Simulation summary

DFT-r2SCAN predicts that Rb2Hf3OF12 (R-3m) (at 300 K) has an upper cut-off frequency enclosing 50% of the integrated spectral thermal conductivity κ(ω) for 100 nm grains of 51 cm^-1 and an upper cut-off frequency enclosing 90% of the integrated spectral thermal conductivity κ(ω) for 100 nm grains of 167 cm^-1.

DFT-r2SCAN gives Al₂SrSb₂O₇ (R32) (at a temperature of 300 K) an upper cut-off frequency enclosing 50% of the integrated spectral thermal conductivity κ(ω) for 100 nm grains of 62 cm^-1 and an upper cut-off frequency enclosing 90% of the integrated spectral thermal conductivity κ(ω) for 100 nm grains of 174 cm^-1.

r2SCAN+rVV10 predicts that InAgGeTe₄ (I4̄) (at a temperature of 300 K) has an upper cut-off frequency enclosing 50% of the integrated spectral thermal conductivity κ(ω) for 100 nm grains of 31 cm^-1 and an upper cut-off frequency enclosing 90% of the integrated spectral thermal conductivity κ(ω) for 100 nm grains of 54 cm^-1.

DFT-r2SCAN gives Y3Bi5O12 (I-43m) (at 300 K) an upper cut-off frequency enclosing 50% of the integrated spectral thermal conductivity κ(ω) for 100 nm grains of 33 cm^-1 and an upper cut-off frequency enclosing 90% of the integrated spectral thermal conductivity κ(ω) for 100 nm grains of 221 cm^-1.

DFT-r2SCAN gives ordered Mg₀.₅Hg₀.₅S (P3m1) (at a temperature of 300 K) an upper cut-off frequency enclosing 50% of the integrated spectral thermal conductivity κ(ω) for 100 nm grains of 109 cm^-1 and an upper cut-off frequency enclosing 90% of the integrated spectral thermal conductivity κ(ω) for 100 nm grains of 160 cm^-1.

DFT-r2SCAN predicts that InRh5S8 (F-43m) (at 300 K) has an upper cut-off frequency enclosing 50% of the integrated spectral thermal conductivity κ(ω) for 100 nm grains of 66 cm^-1 and an upper cut-off frequency enclosing 90% of the integrated spectral thermal conductivity κ(ω) for 100 nm grains of 172 cm^-1.

DFT-r2SCAN gives Pb₂GeSe₄O₁₂ (P2₁/c) (at a temperature of 300 K) an upper cut-off frequency enclosing 50% of the integrated spectral thermal conductivity κ(ω) for 100 nm grains of 34 cm^-1 and an upper cut-off frequency enclosing 90% of the integrated spectral thermal conductivity κ(ω) for 100 nm grains of 194 cm^-1.

DFT-r2SCAN predicts that Al2GeO4F2 (Pnma) (at 300 K) has an upper cut-off frequency enclosing 50% of the integrated spectral thermal conductivity κ(ω) for 100 nm grains of 122 cm^-1 and an upper cut-off frequency enclosing 90% of the integrated spectral thermal conductivity κ(ω) for 100 nm grains of 322 cm^-1.

r2SCAN+U predicts that BaCaMn2O5 (P4/mmm) (at 600 K) has an upper cut-off frequency enclosing 50% of the integrated spectral thermal conductivity κ(ω) for 100 nm grains of 144 cm^-1 and an upper cut-off frequency enclosing 90% of the integrated spectral thermal conductivity κ(ω) for 100 nm grains of 318 cm^-1.

DFT-r2SCAN predicts that CuMg2O3 (C2/m) (at 600 K) has an upper cut-off frequency enclosing 50% of the integrated spectral thermal conductivity κ(ω) for 100 nm grains of 139 cm^-1 and an upper cut-off frequency enclosing 90% of the integrated spectral thermal conductivity κ(ω) for 100 nm grains of 414 cm^-1.

DFT-r2SCAN gives HfCr₃GaSe₈ (R3m) (at a temperature of 600 K) an upper cut-off frequency enclosing 50% of the integrated spectral thermal conductivity κ(ω) for 100 nm grains of 45 cm^-1 and an upper cut-off frequency enclosing 90% of the integrated spectral thermal conductivity κ(ω) for 100 nm grains of 105 cm^-1.

r2SCAN+U gives SrMgCoF6 (P-31c) (at 300 K) an upper cut-off frequency enclosing 50% of the integrated spectral thermal conductivity κ(ω) for 100 nm grains of 64 cm^-1 and an upper cut-off frequency enclosing 90% of the integrated spectral thermal conductivity κ(ω) for 100 nm grains of 164 cm^-1.

DFT-r2SCAN gives YCrS3 (Pnma) (at 300 K) an upper cut-off frequency enclosing 50% of the integrated spectral thermal conductivity κ(ω) for 100 nm grains of 82 cm^-1 and an upper cut-off frequency enclosing 90% of the integrated spectral thermal conductivity κ(ω) for 100 nm grains of 236 cm^-1.

r2SCAN+rVV10 predicts that Cu2CdGeTe3Se (Cm) (at 300 K) has an upper cut-off frequency enclosing 50% of the integrated spectral thermal conductivity κ(ω) for 100 nm grains of 39 cm^-1 and an upper cut-off frequency enclosing 90% of the integrated spectral thermal conductivity κ(ω) for 100 nm grains of 93 cm^-1.

r2SCAN+rVV10 predicts that TiSe₅ (Cmcm) (at a temperature of 600 K) has an upper cut-off frequency enclosing 50% of the integrated spectral thermal conductivity κ(ω) for 100 nm grains of 57 cm^-1 and an upper cut-off frequency enclosing 90% of the integrated spectral thermal conductivity κ(ω) for 100 nm grains of 123 cm^-1.

r2SCAN+U predicts that FeAl₂O₄ (iron(II) aluminate) (I4₁/amd) (at a temperature of 300 K) has an upper cut-off frequency enclosing 50% of the integrated spectral thermal conductivity κ(ω) for 100 nm grains of 130 cm^-1 and an upper cut-off frequency enclosing 90% of the integrated spectral thermal conductivity κ(ω) for 100 nm grains of 396 cm^-1.

r2SCAN+U gives MnCa₂SbO₆ (P1̄) (at a temperature of 300 K) an upper cut-off frequency enclosing 50% of the integrated spectral thermal conductivity κ(ω) for 100 nm grains of 90 cm^-1 and an upper cut-off frequency enclosing 90% of the integrated spectral thermal conductivity κ(ω) for 100 nm grains of 300 cm^-1.

DFT-r2SCAN predicts that K2GdF5 (Pnma) (at 300 K) has an upper cut-off frequency enclosing 50% of the integrated spectral thermal conductivity κ(ω) for 100 nm grains of 46 cm^-1 and an upper cut-off frequency enclosing 90% of the integrated spectral thermal conductivity κ(ω) for 100 nm grains of 173 cm^-1.

DFT-r2SCAN gives Sr3Ga3Ge2SbO14 (P321) (at 300 K) an upper cut-off frequency enclosing 50% of the integrated spectral thermal conductivity κ(ω) for 100 nm grains of 67 cm^-1 and an upper cut-off frequency enclosing 90% of the integrated spectral thermal conductivity κ(ω) for 100 nm grains of 268 cm^-1.

r2SCAN+U gives V₂LuO₆ (P1̄) (at a temperature of 600 K) an upper cut-off frequency enclosing 50% of the integrated spectral thermal conductivity κ(ω) for 100 nm grains of 66 cm^-1 and an upper cut-off frequency enclosing 90% of the integrated spectral thermal conductivity κ(ω) for 100 nm grains of 484 cm^-1.

r2SCAN+rVV10 gives Ba4Fe2S4I5 (I4/m) (at 300 K) an upper cut-off frequency enclosing 50% of the integrated spectral thermal conductivity κ(ω) for 100 nm grains of 44 cm^-1 and an upper cut-off frequency enclosing 90% of the integrated spectral thermal conductivity κ(ω) for 100 nm grains of 172 cm^-1.

r2SCAN+rVV10 predicts that beta-BiCsS₂ (P2₁/c) (at a temperature of 300 K) has an upper cut-off frequency enclosing 50% of the integrated spectral thermal conductivity κ(ω) for 100 nm grains of 26 cm^-1 and an upper cut-off frequency enclosing 90% of the integrated spectral thermal conductivity κ(ω) for 100 nm grains of 173 cm^-1.

r2SCAN+U predicts that monoclinic cerium orthoniobate (at a temperature of 300 K) has an upper cut-off frequency enclosing 50% of the integrated spectral thermal conductivity κ(ω) for 100 nm grains of 83 cm^-1 and an upper cut-off frequency enclosing 90% of the integrated spectral thermal conductivity κ(ω) for 100 nm grains of 368 cm^-1.

DFT-r2SCAN gives MnCa₂N₃ (P1̄) (at a temperature of 300 K) an upper cut-off frequency enclosing 50% of the integrated spectral thermal conductivity κ(ω) for 100 nm grains of 98 cm^-1 and an upper cut-off frequency enclosing 90% of the integrated spectral thermal conductivity κ(ω) for 100 nm grains of 266 cm^-1.